First-principles data

monoclinic Na<sub>2</sub>Ni<sub>2</sub>PtO<sub>6</sub> (sodium nickel platinum oxide) (C2/m)
functional: r²SCAN+U
E<sub>f</sub>: -1.23 eV per atom